A Ga atom (neighbours O at 1.82, 1.84, 1.86 and 2.20 Å; nearest metal Ga at 2.89 Å; 2.19 Å from the defect) at an O vacancy (charge +1; the missing O was bonded to 3 Ga; nearest metals Ga at 1.9 Å, Ga at 2.2 Å, Ga at 2.2 Å, Ga at 3.3 Å and In at 3.3 Å) in amorphous indium gallium oxide with an atomic In:Ga ratio of 1:1 was studied in r2SCAN (remark: a learned potential made the glass; it may ionize in a larger cell; this form is never the stable one in HSE06), where its spin-up minus spin-down s-electron count in the atomic PAW sphere equals 0.010 electrons, its p-orbital spin population in the atom's PAW sphere equals 0.011 electrons and its d-projected spin population within the atomic PAW sphere equals 0.003 electrons.